{"formula": "InAl11O17", "sg": "P63/mmc", "case": "+2% biaxial strain in the (10-10) plane", "xc": "r2SCAN+rVV10", "calculated energy band gap [eV]": 3.9}
{"formula": "Ag₂BiScSe₄", "sg": "Amm2", "xc": "DFT-PBEsol", "hole effective mass (harmonic mean over directions) [m0]": 1.174, "median energy of optical excitations [eV]": 3.187}
{"formula": "Mg₃MoN₄", "sg": "Pmn2₁", "case": "under biaxial strain of +0.75% in the (010) plane", "xc": "DFT-PBEsol", "energy relative to the unstrained structure [meV per atom]": 0.750, "mean in-plane stress (negative in compression) [GPa]": 1.362}
{"formula": "Al₄Nb₂Y", "sg": "I4/mmm", "xc": "LDA+U", "volume per atom [Å^3/atom]": 18}
{"formula": "alpha-AuTi", "case": "under biaxial strain of +1% in the (001) plane", "xc": "DFT-r2SCAN", "N(E) within ~0.2 eV of EF [states/eV per atom]": 0.510, "average electron speed at the Fermi level [10⁵ m/s]": 4.102, "energy relative to the unstrained structure [meV per atom]": 1.675, "mean in-plane stress (negative in compression) [GPa]": 1.761}
{"formula": "Al₃GaInSb₅", "sg": "R3m", "case": "under biaxial strain of -3% in the (0001) plane", "xc": "DFT-r2SCAN", "energy relative to the unstrained structure [meV per atom]": 21.16, "mean in-plane stress (negative in compression) [GPa]": -3.855}
{"formula": "NbS₅Se₃Sn₃", "sg": "Cm", "case": "pressurized to 0.5 GPa", "xc": "DFT-r2SCAN", "cell length a [Å]": 12.86, "lattice parameter b [Å]": 7.556, "length of lattice vector c [Å]": 7.372, "volumetric mass density [g/cm^3]": 4.786, "average nearest-neighbor distance [Å]": 2.545, "smallest first-neighbour distance of niobium [Å]": 2.425}
{"formula": "stibnite antimony sulfide", "xc": "TASK", "hole effective mass (harmonic mean over directions) [m0]": 0.599}
{"formula": "AsGaIn₂P₂", "sg": "Immm", "xc": "DFT-HSE06", "calculated energy band gap [eV]": 0.0}
{"formula": "GaAl4P4As", "sg": "R3m", "case": "+1.2% shear strain between [0001] and [11-20]", "xc": "DFT-HSE06", "E_onset (α = 10 μm⁻¹) [eV]": 3.896, "reflectance at 589 nm [%]": 24.35, "refractive index n (λ = 589 nm)": 2.949, "absorption index k at 589 nm": 0.000, "refractive index n (λ = 193 nm)": 2.410, "absorption index k at 193 nm": 3.019}
{"formula": "VW2Si6", "sg": "Immm", "case": "at 4 GPa", "xc": "DFT-r2SCAN", "volume per atom [Å^3/atom]": 13}
{"formula": "GaMnV₂", "sg": "Ama2", "xc": "RPA@r2SCAN", "E_f [eV per atom]": -0.3}